DFT results

| formula | space group | case | method | remark | result | observed |
|---|---|---|---|---|---|---|
| Ti4S5Se3 | P3m1 | P3m1 order with 25% unlike pairs | PBE+D3(BJ) | - | atomic volume 19.3 Å^3/atom | - |
| AlAuCs₂I₆ | P4/mmm | - | PBEsol | doubtful: the k-mesh, or the interpolation on it, may be too coarse | density of states within about 0.2 eV of the Fermi energy 0.093 states/eV per atom | - |
| F₆FeHgLi | P3̄1c | - | PBE+U | - | magnetic moment per atom 0.00 μB/atom | - |
| As₈Hf₃Si₃ | C2 | - | PBEsol | - | ΔHf -0.24 eV atom⁻¹ | - |
| ClH₃Li₄O₃ | P2₁/m | - | PBE+D3(BJ) | - | theoretical direct band gap 4.694 eV | - |
| O₆Si₂Sn | C2 | - | SCAN | doubtful: it includes the strain energy of another functional's geometry | ΔHf -2.54 eV atom⁻¹ | - |
| cubic O₃PbTi | - | optimization started from an orthorhombic Pmmm cell | WC | - | theoretical direct band gap 1.574 eV | - |
| AlIn₂P₅Sb₂ | Cm | - | PBE | doubtful: it includes the strain energy of another functional's geometry | ΔHf 0.03 eV atom⁻¹ | - |
| Cs₂GeI₆Sn | P4/mmm | P = 1.5 GPa | PBE+D3 | - | atomic volume 43.4 Å^3/atom | - |
| B₄Ti₃V | Pm | (001)-plane biaxial strain: +3% | vdW-DF2 | - | density of states within about 0.2 eV of the Fermi energy 0.583 states/eV per atom; energy relative to the unstrained structure 26.44 meV/atom; average in-plane stress (σxx + σyy)/2 (tensile > 0) 12.03 GPa | - |
| HfMn₂V | Fm3̄m | - | PBE | doubtful: it includes the strain energy of another functional's geometry | ΔHf -0.12 eV atom⁻¹ | - |
| CeF₆Tl₃ | Fm3̄m | P = 2 GPa | PBEsol | - | maximum spin magnetic moment on a single atom 0.636 μB | - |
| WMoTe4 | - | sheet, -1.2% biaxial strain in its plane | PBE | - | theoretical direct band gap 1.150 eV | - |
| CrN₂O₂Sc₂ | P6̄m2 | - | LAK | - | magnetic moment per atom 0.23 μB/atom | - |
| MgNb₂O₉Sr₃ | P3̄m1 | - | r2SCAN | doubtful | harmonic average of the effective mass of holes over crystal directions 1.256 mₑ | - |
| Bi₂GeTe₄ | - | free-standing 2D crystal, +1% in-plane uniaxial strain perpendicular to the shortest lattice vector, other dimensions fixed | HSE06@PBE | - | theoretical E_gap 0.67 eV | - |
| NiAs-type CrTe | P63/mmc | - | LDA | - | magnetic moment per atom 1.88 μB/atom | saturation moment per atom = 1.2 μB (extrapolated to 0 K) |
| Mo₃Te₈W | Imm2 | ε_[010] = +1.2%, uniaxial | rev-vdW-DF2 | - | energy relative to the unstrained structure 0.394 meV/atom; σ (uniaxial, tension positive) 0.489 GPa | - |
| HfO₈Si₂Zr | I4̄m2 | P = 5 GPa | PBEsol | - | change in cell volume -2.100 % | - |
| BaGe | Cmcm | - | revPBE | - | ΔHf -0.70 eV atom⁻¹ | - |
| B4 MgO | - | - | revPBE | - | elastic stiffness c33 128.8 GPa; elastic stiffness c44 56.55 GPa; Poisson's ratio (Voigt–Reuss–Hill average) 0.309; polycrystalline longitudinal sound velocity 7.989 km s⁻¹; polycrystalline transverse sound velocity 4.200 km s⁻¹; elastic Debye temperature θD 602.7 K | MgO (cubic, Fm-3m): Debye temperature = 950 K (single crystal); MgO (periclase, Fm-3m): transverse speed of sound = 6.05 km/s (298 K, isotropic aggregate (VRH)); MgO (rock salt, Fm-3m): Poisson's ratio = 0.18 (293 K), longitudinal speed of sound = 9.67 km/s (300 K, Hill average of single-crystal constants, ultrasonic pulse) |
| WMoCuAl5 | P4/mmm | -1.6% biaxial strain in the (001) plane | PW91 | - | energy relative to the unstrained structure 8.945 meV/atom; average in-plane stress (σxx + σyy)/2 (tensile > 0) -6.255 GPa | - |
| AlBN2 | P3m1 | -4.5% biaxial strain in the (0001) plane, other dimensions held | PBE | - | lowest zone-center optical phonon frequency (negative if imaginary) 136.2 cm^-1; direction-averaged optical dielectric constant 4.805 | - |
| CdSnSe2 | P4mm | - | rev-vdW-DF2 | - | ΔHf -0.25 eV atom⁻¹ | - |